{"formula": "Al₄SbAs₃", "sg": "P-43m", "xc": "PET-OMAD-S (machine-learned potential)", "lowest optical phonon frequency at Γ (imaginary shown as negative) [cm^-1]": 76.49}